formula & space group & system & functional & result \\
\hline
cubic Mn₂NbHf & Fm3̄m & neutral vacancy on the Nb sublattice, 32-atom cell & BEEF-vdW & density of states within about 0.4 eV of the Fermi level 0.993 states/eV per atom; spin polarisation near the Fermi level -44.97 %; net spin moment of the cell 9.041 μB; largest spin moment on one atom 0.802 μB \\
TaAu4 & I4/mmm & Nb substituting for Ta, 1 in 5 & PBEsol & density of states within about 0.4 eV of the Fermi level 0.467 states/eV per atom \\